Calculated properties

Compound  Space group  Case  Method  Result  observed
rhombohedral CoKS₂  R3m  -  DFT-HSE06  m_e* 0.52 mₑ  -
rhombohedral TiSiC₂  R3m  P = 4.5 GPa  GLLB-SC  calculated minimum direct band gap 2.491 eV  -
LuCoH6  R-3m  on the lattice of LaCoH6  GAM  calculated minimum direct band gap 1.662 eV  -
cubic CdO  Fm3̄m  -  r2SCAN+D3(BJ)  mass density 8.281 g/cm³; average distance from each atom to its closest neighbor 2.344 Å; cell parameter a 4.687 Å; ⟨d⟩ from the Cd site to its 2 NNs 2.344 Å  density = 8150 kg/m³ (cubic, 298 K), a = 4.7 Å